Computed values

At the r2SCAN+U, quasi-harmonic to first order level, Al$_{8}$Fe$_{3}$Mg$_{9}$Si$_{12}$O$_{48}$ (space group C2, No. 5) shows a mean linear thermal expansion at 300 K by r2SCAN+U of 9.6 10⁻⁶/K, a mean linear thermal expansion from 300 to 1000 K by r2SCAN+U of 11.3 10⁻⁶/K, a mean Grüneisen parameter at 300 K by r2SCAN+U of 1.71 and a thermal pressure coefficient at 300 K by r2SCAN+U of 4.93 MPa/K.
At the r2SCAN+U, quasi-harmonic to first order level, TiRhSbO$_{6}$ (space group P4$_{2}$nm, No. 102) shows a mean linear thermal expansion at 300 K by r2SCAN+U of 3.8 10⁻⁶/K, a mean linear thermal expansion from 300 to 1000 K by r2SCAN+U of 5.2 10⁻⁶/K, a mean Grüneisen parameter at 300 K by r2SCAN+U of 0.92 and a thermal pressure coefficient at 300 K by r2SCAN+U of 2.50 MPa/K.
At the r2SCAN+U, quasi-harmonic to first order level, CuK$_{3}$O$_{2}$ (space group P4$_{1}$2$_{1}$2, No. 92) shows a mean linear thermal expansion at 300 K by r2SCAN+U of 28.1 10⁻⁶/K, a mean Grüneisen parameter at 300 K by r2SCAN+U of 1.45 and a thermal pressure coefficient at 300 K by r2SCAN+U of 2.69 MPa/K.
According to r2SCAN+U, quasi-harmonic to first order, TiRh$_{2}$MgO$_{6}$ (space group Pc, No. 7) has a mean linear thermal expansion at 300 K by r2SCAN+U of 5.9 10⁻⁶/K, a mean linear thermal expansion from 300 to 1000 K by r2SCAN+U of 7.6 10⁻⁶/K, a mean Grüneisen parameter at 300 K by r2SCAN+U of 1.23 and a thermal pressure coefficient at 300 K by r2SCAN+U of 3.71 MPa/K.
At the r2SCAN+U, quasi-harmonic to first order level, orthorhombic WO2 (space group Pnma) shows a mean linear thermal expansion at 300 K by r2SCAN+U of 3.8 10⁻⁶/K, a mean linear thermal expansion from 300 to 1000 K by r2SCAN+U of 4.9 10⁻⁶/K, a mean Grüneisen parameter at 300 K by r2SCAN+U of 0.95 and a thermal pressure coefficient at 300 K by r2SCAN+U of 2.59 MPa/K. When WO2 (P21/c) is measured, the linear thermal expansion coefficient is 2.6 10⁻⁶/K (293 K).
According to r2SCAN+U, quasi-harmonic to first order, MoLi$_{4}$O$_{5}$ (space group P-1, No. 2) has a mean linear thermal expansion at 300 K by r2SCAN+U of 24.9 10⁻⁶/K, a mean Grüneisen parameter at 300 K by r2SCAN+U of 1.56 and a thermal pressure coefficient at 300 K by r2SCAN+U of 5.41 MPa/K.
At the r2SCAN+U, quasi-harmonic to first order level, Fe$_{3}$Be$_{4}$Zn$_{5}$Si$_{6}$O$_{24}$ (space group P1, No. 1) shows a mean linear thermal expansion at 300 K by r2SCAN+U of 4.3 10⁻⁶/K, a mean linear thermal expansion from 300 to 1000 K by r2SCAN+U of 6.2 10⁻⁶/K, a mean Grüneisen parameter at 300 K by r2SCAN+U of 0.63 and a thermal pressure coefficient at 300 K by r2SCAN+U of 1.68 MPa/K.